[r²SCAN] BaY2NiO5 (Immm), (110) surface: ionization potential = 3.5 eV